{"formula": "Ca6La6ScGa6Al6Hf6SbO48", "sg": "#1", "xc": "r²SCAN", "ΔEf [eV/atom]": -3.27}
{"formula": "InIrS3", "sg": "#141", "xc": "GGA-PBEsol", "ΔEf [eV/atom]": -0.51}
{"formula": "FeF5", "sg": "#87", "xc": "r2SCAN+U", "ΔEf [eV/atom]": -1.67}
{"formula": "Na2LiMgB6C6", "sg": "#149", "xc": "r²SCAN", "ΔEf [eV/atom]": -0.18}
{"formula": "Zr8Ir5Ag3Sn6Sb2", "sg": "#217", "xc": "HSEsol", "ΔEf [eV/atom]": -0.83}
{"formula": "AgAuAs2Te2", "sg": "P21", "xc": "r2SCAN+rVV10", "ΔEf [eV/atom]": 0.05}
{"formula": "RuOsTe2S2", "sg": "#7", "xc": "optB86b-vdW", "ΔEf [eV/atom]": -0.29}
{"formula": "ThOs4Sb12", "sg": "#204", "xc": "r²SCAN", "ΔEf [eV/atom]": -0.22}
{"formula": "KBaHfTaO6", "sg": "#129", "xc": "r²SCAN", "ΔEf [eV/atom]": -3.27}
{"formula": "BiWSe2", "sg": "#187", "xc": "r2SCAN+rVV10", "ΔEf [eV/atom]": -0.29}
{"formula": "CaCoTi2O6", "sg": "#137", "xc": "HSE", "ΔEf [eV/atom]": -2.89}
{"formula": "MgIn2Te4 (magnesium indium telluride)", "sg": "#166", "xc": "HSE06+D3", "ΔEf [eV/atom]": -0.55}
{"formula": "LaPd4Ag", "sg": "Cmmm", "xc": "r²SCAN", "ΔEf [eV/atom]": -0.56}
{"formula": "CaGaN", "sg": "#129", "xc": "r²SCAN", "ΔEf [eV/atom]": -0.86}
{"formula": "BaPtO3 (barium platinate)", "sg": "#62", "xc": "HSE", "ΔEf [eV/atom]": -1.58}
{"formula": "Ag8BrCl", "sg": "Amm2", "xc": "r²SCAN", "ΔEf [eV/atom]": -0.16}
{"formula": "K4Pd2PoSe2S", "sg": "#8", "xc": "vdW-DF-cx", "ΔEf [eV/atom]": -0.83}
{"formula": "Cs2SnGeTe4", "sg": "#14", "xc": "r2SCAN+rVV10", "ΔEf [eV/atom]": -0.69}
{"formula": "ScZr2N3", "sg": "P63mc", "xc": "r²SCAN", "ΔEf [eV/atom]": -2.05}
{"formula": "CuAlS2", "sg": "P41212", "xc": "HSE", "ΔEf [eV/atom]": -0.94}
{"formula": "PrPa2Ni3", "sg": "#63", "xc": "r²SCAN", "ΔEf [eV/atom]": -0.26}
{"formula": "delafossite copper indium oxide", "xc": "r2SCAN+rVV10", "ΔEf [eV/atom]": -1.36}
{"formula": "SiC (silicon carbide)", "sg": "#166", "xc": "r²SCAN", "ΔEf [eV/atom]": -0.22, "measured": "SiC (phase not stated): formation enthalpy -15 kcal/mol (298 K)"}
{"formula": "CsPbSb", "sg": "#12", "xc": "r²SCAN", "ΔEf [eV/atom]": -0.47}
{"formula": "VNiB3", "sg": "#63", "xc": "r²SCAN", "ΔEf [eV/atom]": -0.57}
{"formula": "Pt2Au4Al", "sg": "#139", "xc": "r²SCAN", "ΔEf [eV/atom]": -0.38}
{"formula": "ordered Cd0.25Zn0.75Se", "sg": "#215", "xc": "HSE", "ΔEf [eV/atom]": -0.83}
{"formula": "TbFe6Sn4", "sg": "R-3m", "xc": "r²SCAN", "ΔEf [eV/atom]": -0.03}
{"formula": "LiIn3AlGeSb3", "sg": "#8", "xc": "r²SCAN", "ΔEf [eV/atom]": -0.26}
{"formula": "Bi2MnO4", "sg": "P42/mbc", "xc": "r2SCAN+U", "ΔEf [eV/atom]": -1.53}
{"formula": "AcBiO4", "sg": "#141", "xc": "r²SCAN", "ΔEf [eV/atom]": -1.88}
{"formula": "Ca5Si2N6", "sg": "#12", "xc": "GGA-PBEsol", "ΔEf [eV/atom]": -1.27}